Calculated properties

inward diffusion of N at the Al-terminated γ-TiAl(110) surface, indices of the four-atom cell, 1.5 N atoms/nm², from its most stable site on the surface to that up to 2.15 Å deep
functional: RPBE + harmonic transition-state theory on rescaled rev-vdW-DF2 geometries and vibrations
remark: not checked against measurements
log10 k (k in s⁻¹) at 200 °C: -4.3
log10 k (k in s⁻¹) at 300 °C: -1.3
log10 k (k in s⁻¹) at 400 °C: 0.8